Calculated properties

TASK on r2SCAN geometries predicts that InSb (F-43m) with S on 1.56% of the Sb sites (2.3×10²⁰ cm⁻³) (periodic array of neutral dopants, at the undoped r2SCAN+rVV10 lattice, no spin-orbit coupling) (remark: not checked against measurements) has a doping-induced shift of the lowest level of the split conduction band edge of -0.130 eV, a spectral weight (split conduction band edge, lowest level) of 90 %, a change in energy on doping of the second-lowest level arising from the conduction band edge splitting of 0.554 eV and a spectral weight of the second-lowest level formed by splitting of the conduction band edge Ec of 8 %. r²SCAN predicts that heavily doped InSb (F-43m) with 1.56% substitution of In by Ge ([Ge] = 2.3×10²⁰ cm⁻³) (periodic array of neutral dopants, at the undoped r2SCAN+rVV10 lattice, no spin-orbit coupling) (remark: not checked against measurements; its carriers are neither clearly free nor bound; the conduction band edge is ill-defined) has a doping-induced shift of the lowest level of the split conduction band edge of -0.138 eV, a spectral weight (split conduction band edge, lowest level) of 81 %, a change in energy on doping of the second-lowest level arising from the conduction band edge splitting of 0.366 eV and a spectral weight of the second-lowest level formed by splitting of the conduction band edge Ec of 16 %. TASK on r2SCAN geometries predicts that MgZnO2 (Pmc21) with In on 6.25% of the Mg sites (1.3×10²¹ cm⁻³) (ordered alloy, periodic array of neutral dopants, at the undoped r2SCAN lattice, no spin-orbit coupling) (remark: not checked against measurements) has a doping-induced shift of the lowest level of the split conduction band edge of -0.430 eV, a spectral weight (split conduction band edge, lowest level) of 90 %, a change in energy on doping of the second-lowest level arising from the conduction band edge splitting of 1.784 eV and a spectral weight of the second-lowest level formed by splitting of the conduction band edge Ec of 9 %. TASK on r2SCAN geometries gives P-4m2 InAlP₂ doped with 1.4×10^21 cm^-3 Se on P sites (6.25% substitution) (ordered alloy, periodic array of neutral dopants, at the undoped r2SCAN lattice, no spin-orbit coupling) (remark: not checked against measurements) a doping-induced shift of the lowest level of the split conduction band edge of -0.333 eV, a spectral weight (split conduction band edge, lowest level) of 43 %, a change in energy on doping of the second-lowest level arising from the conduction band edge splitting of 0.055 eV and a spectral weight of the second-lowest level formed by splitting of the conduction band edge Ec of 50 %. r2SCAN on r2SCAN+rVV10 geometries gives 2H-WS₂ (P63/mmc) with 6.25% of the S atoms replaced by Cl (2.3×10²¹ cm⁻³) (bulk layered crystal, periodic array of neutral dopants, at the undoped r2SCAN+rVV10 lattice, site symmetry 3m, no spin-orbit coupling) (remark: not checked against measurements; another form is close in energy, and other methods may prefer it) a doping-induced shift of the lowest level of the split conduction band edge of -0.426 eV, a spectral weight (split conduction band edge, lowest level) of 22 %, a change in energy on doping of the second-lowest level arising from the conduction band edge splitting of -0.199 eV, a spectral weight of the second-lowest level formed by splitting of the conduction band edge Ec of 30 %, a ΔE on doping (3rd-lowest sublevel of the split CB edge) of -0.081 eV and a spectral weight of the third-lowest level into which the conduction band edge splits of 30 %. r²SCAN gives Mo-doped cubic SrTiO₃ (Pm-3m) with 3.7% of the Ti sites substituted (6.2×10²⁰ cm⁻³) (periodic array of neutral dopants, at the undoped r2SCAN lattice, site symmetry 4/mmm, no spin-orbit coupling) (remark: not checked against measurements; another form is close in energy, and other methods may prefer it; its carriers are neither clearly free nor bound; the conduction band edge is ill-defined) a shift of the lowest majority-spin component of the split CBM relative to the undoped CBM of -0.534 eV, a spectral weight of the lowest-energy component of the split conduction band edge Ec for majority-spin electrons of 21 %, a 2nd-lowest majority-spin CBM sublevel shift (doped minus undoped) of -0.268 eV, a majority-spin spectral weight of the second-lowest split conduction-band-edge level of 15 %, a majority-spin ΔECB of the third-lowest split conduction band edge level on doping of 0.048 eV and a spectral weight of the third-lowest level into which the conduction band edge splits, majority spin of 58 %. TASK on r2SCAN geometries gives 3C-SiC (F-43m) with Pb on 3.12% of the C sites (1.5×10²¹ cm⁻³) (periodic array of neutral dopants, at the undoped r2SCAN lattice, no spin-orbit coupling) (remark: not checked against measurements; the conduction band edge is ill-defined) a doping-induced shift of the lowest level of the split conduction band edge of -0.502 eV, a spectral weight (split conduction band edge, lowest level) of 31 %, a change in energy on doping of the second-lowest level arising from the conduction band edge splitting of 0.176 eV and a spectral weight of the second-lowest level formed by splitting of the conduction band edge Ec of 64 %. LAK on r2SCAN geometries predicts that antimony-doped Zn₂SnO₄ (P₄₁₂₂) with Sb substituting on 3.12% of Zn sites (7.7×10²⁰ cm⁻³) (periodic array of neutral dopants, site beside 4 O, at the undoped r2SCAN lattice, site symmetry 2, no spin-orbit coupling) (remark: not checked against measurements) has a doping-induced shift of the lowest level of the split conduction band edge of -1.491 eV, a spectral weight (split conduction band edge, lowest level) of 23 %, a change in energy on doping of the second-lowest level arising from the conduction band edge splitting of 0.289 eV and a spectral weight of the second-lowest level formed by splitting of the conduction band edge Ec of 75 %. LAK on r2SCAN geometries predicts that cubic SrTiO3 (Pm-3m) with Ge on 6.25% of the Ti sites (1.0×10²¹ cm⁻³) (periodic array of neutral dopants, at the undoped r2SCAN lattice, no spin-orbit coupling) (remark: not checked against measurements) has a doping-induced shift of the lowest level of the split conduction band edge of 0.042 eV, a spectral weight (split conduction band edge, lowest level) of 83 %, a change in energy on doping of the second-lowest level arising from the conduction band edge splitting of 0.256 eV and a spectral weight of the second-lowest level formed by splitting of the conduction band edge Ec of 11 %. LAK on r2SCAN+rVV10 geometries gives 2H-MoSe2 (P63/mmc) with F on 6.25% of the Se sites (2.0×10²¹ cm⁻³) (bulk layered crystal, periodic array of neutral dopants, at the undoped r2SCAN+rVV10 lattice, site symmetry m, no spin-orbit coupling) (remark: not checked against measurements; another form is close in energy, and other methods may prefer it) a shift of the lowest majority-spin component of the split CBM relative to the undoped CBM of -1.041 eV, a spectral weight of the lowest-energy component of the split conduction band edge Ec for majority-spin electrons of 7 %, a 2nd-lowest majority-spin CBM sublevel shift (doped minus undoped) of -0.117 eV, a majority-spin spectral weight of the second-lowest split conduction-band-edge level of 34 %, a majority-spin ΔECB of the third-lowest split conduction band edge level on doping of -0.019 eV and a spectral weight of the third-lowest level into which the conduction band edge splits, majority spin of 9 %. LAK on r2SCAN geometries predicts that Si (Fd-3m) with V on 1.56% of the Si sites (7.7×10²⁰ cm⁻³) (periodic array of neutral dopants, at the undoped r2SCAN lattice, no spin-orbit coupling) (remark: not checked against measurements; the conduction band edge is ill-defined) has a shift of the lowest majority-spin component of the split CBM relative to the undoped CBM of 0.000 eV, a spectral weight of the lowest-energy component of the split conduction band edge Ec for majority-spin electrons of 50 %, a 2nd-lowest majority-spin CBM sublevel shift (doped minus undoped) of 0.202 eV, a majority-spin spectral weight of the second-lowest split conduction-band-edge level of 21 %, a majority-spin ΔECB of the third-lowest split conduction band edge level on doping of 0.317 eV and a spectral weight of the third-lowest level into which the conduction band edge splits, majority spin of 19 %. TASK on r2SCAN+rVV10 geometries gives γ-InSe (R3m) doped with Cl on 6.25% of the Se sites (1.1×10²¹ cm⁻³) (bulk layered crystal, periodic array of neutral dopants, site beside 3 In (in its layer's upper half, along z), at the undoped r2SCAN+rVV10 lattice, no spin-orbit coupling) (remark: not checked against measurements; its carriers are neither clearly free nor bound; the conduction band edge is ill-defined) a shift of the lowest majority-spin component of the split CBM relative to the undoped CBM of -0.630 eV, a spectral weight of the lowest-energy component of the split conduction band edge Ec for majority-spin electrons of 27 %, a 2nd-lowest majority-spin CBM sublevel shift (doped minus undoped) of 0.024 eV and a majority-spin spectral weight of the second-lowest split conduction-band-edge level of 69 %.